4H-SiC, defect pair of a magnesium dopant on a silicon site and a silicon antisite on the carbon site, 4H polytype, charge -1, spin 1/2, on the quasi-cubic site of C and the quasi-cubic site of Si, about C3v symmetry, nucleus: C with 4 Si at 1.87 to 1.89 Å, 5.8 Å from the atom with the most spin, mean of 6 alike by hybrid DFT (HSE06) => ¹³C hyperfine A-tensor eigenvalue closest to zero 1.38 MHz, ¹³C hyperfine principal value A_2 (intermediate in magnitude) 1.44 MHz, largest-magnitude principal component of the carbon-13 HFC tensor 2.39 MHz, core-polarization correction to the ¹³C Fermi-contact hyperfine coupling -0.15 MHz
C [Fd-3m, #227], silver substitutional, charge 0, spin 3/2, about Td symmetry, nucleus: C with 4 C at 1.49 to 1.56 Å, 2.58 Å from the atom with the most spin, mean of 12 alike by hybrid DFT (HSE06) => ¹³C hyperfine A-tensor eigenvalue closest to zero -4.25 MHz, ¹³C hyperfine principal value A_2 (intermediate in magnitude) -5.47 MHz, largest-magnitude principal component of the carbon-13 HFC tensor -6.36 MHz, core-polarization correction to the ¹³C Fermi-contact hyperfine coupling 0.45 MHz